First-principles data

At the DFT (r2SCAN) level, rhombohedral Mg2Cd5Se2Te5 [R3m] shows a harmonic average of the effective mass of holes over crystal directions of 0.310 m₀. At the DFT-PBEsol level, orthorhombic Sr2CdP2 [Cmc2_1] shows a harmonic average of the effective mass of holes over crystal directions of 0.326 m₀, an isotropic shear modulus μ (Hill approximation) of 30.11 GPa, a Hill-averaged Young's modulus of 74.91 GPa, a Poisson's ratio νH in the Hill approximation of 0.244 and an aggregate compressional wave velocity VP of 4.470 km/s.